First-principles data

C2H8Cl2MnN4O2 [Iba2] by r2SCAN + spin-orbit coupling -> orbital moments (spins along b, Mn) 0.004 μB, orbital moments (spins along a, Mn) 0.003 μB
CuNiPt [No. 44] by r2SCAN + spin-orbit coupling -> orbital moments (spins along c, Ni) 0.042 μB, orbital moments (spins along c, Cu) -0.002 μB, orbital moments (spins along a, Ni) -0.001 μB, orbital moments (spins along a, Cu) -0.003 μB
GdBiO4 [C2/c] by r2SCAN + spin-orbit coupling -> orbital moments (spins along [−0.19 0 1], Gd) 0.013 μB, orbital moments (spins along b, Gd) 0.014 μB
S$_{2}$V [No. 12] by r2SCAN + spin-orbit coupling -> orbital moments (spins along [0 0 1], V) -0.018 μB
CrMo$_{5}$ [No. 65] by r2SCAN + spin-orbit coupling -> orbital moments (spins along b, Cr) -0.004 μB, orbital moments (spins along c, Cr) -0.002 μB
W2Fe3Pt4 [C2/m] by r2SCAN + spin-orbit coupling -> orbital moments (spins along [1 0 −0.70], W) 0.031 μB, orbital moments (spins along [304], W) -0.006 μB
CrGeSe$_{3}$ [No. 148] by r2SCAN + spin-orbit coupling -> orbital moments (spins along c, Cr) -0.008 μB, orbital moments (spins along a, Cr) 0.005 μB, orbital moments (spins along a, Se) 0.004 μB
VFeAl [I4mm] by r2SCAN + spin-orbit coupling -> orbital moments (spins along c, Fe) 0.033 μB, orbital moments (spins along a, Fe) 0.033 μB
AgMnPt$_{2}$ [No. 123] by r2SCAN + spin-orbit coupling -> orbital moments (spins along c, Mn) 0.037 μB, orbital moments (spins along b, Mn) 0.037 μB
AuMnNi$_{2}$ [No. 139] by r2SCAN + spin-orbit coupling -> orbital moments (spins along c, Mn) 0.001 μB, orbital moments (spins along c, Ni) 0.038 μB, orbital moments (spins along a, Mn) 0.016 μB, orbital moments (spins along a, Ni) 0.022 μB
Ni$_{4}$RhTi [No. 191] by r2SCAN + spin-orbit coupling -> orbital moments (spins along c, Rh) -0.001 μB, orbital moments (spins along a, Rh) 0.009 μB
IrMg$_{2}$Pt$_{9}$ [No. 123] by r2SCAN + spin-orbit coupling -> orbital moments (spins along c, Ir) 0.084 μB, orbital moments (spins along a, Ir) 0.117 μB